DFT results

crystal, symmetry, case, functional, remark, result
the gas-phase ligand exchange SiCl4 + Al(C2H5)3 → SiCl3CH2CH3 + Al(C2H5)2Cl, -, -, ωB97X-D3(BJ), -, newly formed Si–C bond distance in product 1 1.84 Å; first-product Mayer bond order for the newly created Si–C bond 1.13; Hirshfeld charge of Si in the first product 0.36 e; Al–Cl internuclear separation for the new bond in the second-listed product 2.11 Å; Mayer bond order of the second product's new aluminum–chlorine bond 1.14; Hirshfeld charge of the aluminum atom in the second product 0.56 e
dissociative electron attachment to gas-phase MnCl(CO) producing MnCl⁻ and CO, -, -, ωB97M-V//ωB97X-D3(BJ), not checked against measurements, 0 K thermochemical threshold energy -0.95 eV
bare W(110), -, "reaction Hf(NMe2)4 → Hf(NMe2)3* + NMe2* (Hf(NMe2)4 = tetrakis(dimethylamido)hafnium) at a full inhibitor layer of butanethiol (bound by BuSH → C4H9* + S* + ½ H2; 2.7 per nm²), 1.48 nm² cell, gas at 10 Pa", transition-state theory on r²SCAN+rVV10, "not checked against measurements; the inhibitors move aside, over an unknown barrier; with estimated vibrations", "lg(r_net / s⁻¹) per site, competing pathways excluded, T = 150 °C -17.4; lg(r_net / s⁻¹) per site, competing pathways excluded, T = 250 °C -15.4; lg(r_net / s⁻¹) per site, competing pathways excluded, T = 350 °C -14.5"
α-cristobalite SiO2(101) with 4.9 Si-CH3 per nm², -, "recoil ejection of H from the surface, H recoil perpendicular to and away from the surface, outermost site, 1 H–C surface bond, cell area 1.63 nm², 0 K", PBEsol on r²SCAN geometries, not checked against measurements, single-point removal energy of neutral H with no geometry optimization 5.10 eV
cubic Ir, #225, "free-standing (110) nanofilm (thickness 3 nm), conduction along [001] at 300 K, 22 atomic planes thick", RPBE on rescaled r²SCAN geometries, not checked against measurements, "ballistic Landauer conductance per width 49.5 G₀/nm; ballistic Landauer conductance per cross-sectional area G/A 1.27 ×10¹⁵ S/m²; bulk-normalized ballistic conductance per area 0.631; relative conductivity σ/σ_bulk (constant-τ approximation, same τ for both) 0.395"
rock-salt MgO with 4 Be for Mg in 16 formula units, -, "lowest arrangement found, stress-free, space group Pmn21, pseudocubic axes a ≤ b ≤ c", r²SCAN+rVV10, not checked against measurements; includes local shifts around the defects, average polar displacement of Mg along a 0.081 Å; avg. Mg polar shift ∥ b 0.081 Å; mean Mg polar displacement along the c axis 0.000 Å; point-charge polarization with formal ionic charges 42.3 μC/cm2
gas-phase ion-pair formation e⁻ + SiH2(tBu) → SiH2⁻ + tBu⁺ + e⁻, -, -, B2GP-PLYP-D3(BJ)//ωB97X-D3(BJ), not checked against measurements, 0 K thermochemical threshold energy 8.08 eV
the gas-phase dissociation MgBr(OH)⁻ → MgBr⁻ + OH, -, -, ωB97M-V//ωB97X-D3(BJ), not checked against measurements, energy change on dissociation at 0 K 3.55 eV
Cl at the coincidence interface of Cu(111) with N-terminated wurtzite AlN(000-1), -, "one solute atom per 0.72 nm², matched at 13:9 surface cells, rotated by 13.9°, AlN strained by -2.2% and -2.2%", DFT (r2SCAN), "not checked against measurements; an idealized interface, with no sites tried inside the AlN", "E_seg at the most favorable segregation site, relative to a substitutional site in bulk Cu (negative if bound) -1.47 eV"
"a 2-atom Cu cluster on bare Si0.5Ge0.5(100), with buckled dimers (p(2×2))", -, "lowest form found, unreacted with the surface", rev-vdW-DF2, the same calculation in r2SCAN+rVV10 missed its lab check, binding energy per atom relative to isolated adatoms (positive = bound) 0.43 eV; detachment energy of one atom to an isolated adatom 0.87 eV; E/atom above the bulk metal 0.70 eV; binding energy per atom relative to free atoms (positive = bound) 2.90 eV
"Sn-doped, O-deficient polar orthorhombic Pca2_1 Hf0.5Zr0.5O2 with Sn on 6.25% of cation sites and uncompensated vacancies on 3.12% of O sites", -, "σ = 0, single SQS configuration, Hf15Zr15Sn2O62", DFT (r2SCAN), not checked against measurements, B_VRH 187 GPa; Hill-averaged shear modulus 99 GPa
Ru(0001)-(2×2) with 0.25 ML of O in hcp sites, -, "intact adsorbed Si2Cl6, surface concentration Γ = 0.99 nm⁻²", r²SCAN on r²SCAN+rVV10 geometries, "at best metastable, as a reacted form is lower", adsorbate-modified work function 5.62 eV